Calculations on Be(BH4)2 in C2/c, No. 15 with r2SCAN+rVV10 yield a hole mass (at 15° from a) of 2.1 m_e, a hole mass (at 15° from the normal to the ab plane) of 5.4 m_e and a hole mass (along b) of 5.6 m_e.

With r2SCAN, we obtain for TlBe2F5 in C2/c, No. 15 a hole mass (along a) of 2.4 m_e and a hole mass (along b) of 3.2 m_e.